Calculated properties

* hydroxylated bixbyite In2O3(111), with 3.4 bridging OH per nm², reaction O-H* + O-In(acac)2* → (O)2In(acac)* + Hacac (later ligand exchange; following O-H* + In(acac)3 → O-In(acac)2* + Hacac; the grafted In is bonded to one O and one OH of the surface), 1.78 nm² cell: r2SCAN+rVV10 d(H–O) at the TS (bond formed) 1.06 Å, d(In–O) at the TS (bond formed) 2.27 Å, d(O–H) at the TS (bond cleaved) 1.53 Å, R(In-O) in the transition-state geometry, shorter of the two bonds broken 2.45 Å, TS bond length of the longer of the two In–O bonds that are cleaved 5.03 Å, lower bound on the imaginary frequency of the transition state 363 cm⁻¹
* α-cristobalite SiO$_{2}$(101) surface with 4.9 single silanol groups/nm², reaction Y-O-H* + Ti(OMe)4 → Y-O-Ti(OMe)3* + MeOH (next cycle's ligand exchange; following O-H* + YCp3 → O-Y(C5H5)2* + CpH and then O-Y(C5H5)2* + H2O → O-Y(C5H5)(OH)* + CpH and then O-Y(C5H5)(OH)* + H2O → O-Y(OH)2* + CpH; the grafted Y is bonded to three O and one OH of the surface), computational cell spanning 1.63 nm^2: r2SCAN+rVV10 (remark: a surface group had already gained or lost an atom, unlike in the equation; the reference surface relaxed to a lower form; the starting fragment isn't quite the equation's) TS bond length of the new H-O bond 1.14 Å, TS bond length of the new Ti-O bond 1.89 Å, TS bond length of the scissile O-H bond 1.30 Å, TS bond length of the scissile Ti-O bond 2.21 Å, lower bound on the imaginary frequency of the transition state 795 cm⁻¹
* Si(100)-(2×1), with one H on each dimer atom, reaction Si-H* + Cu(hfac)(vtms) → Si-Cu(vtms)* + Hhfac (ligand exchange on a hydrogen-ended surface; vtms = vinyltrimethylsilane), 1.18 nm² cell: r2SCAN+rVV10 (remark: crowded by its periodic images) TS bond length of the new H-O bond 1.27 Å, TS bond length of the new Cu-Si bond 2.29 Å, TS bond length of the scissile Si-H bond 1.97 Å, interatomic Cu-O distance at the TS for the shorter of two bonds that break 1.96 Å, transition-state Cu-O bond length, longer of the two bonds broken 2.89 Å, lower bound on the imaginary frequency of the transition state 1115 cm⁻¹